Within PBEsol, the band of the Si-O stretch of OH bonded to Si (mixed with the bend of OH bonded to Si; motion of the slab's own bonds; 8 modes per cell) at the reacting site before the step O-H* + HfI4 → O-HfI3* + HI on α-cristobalite SiO2(101) with 4.9 single silanols per nm² (1.6 nm² cell) (remark: not checked against measurements; rough, from few k-points) is found to have an infrared intensity (per cell, summed over both in-plane directions) of 960 km/mol.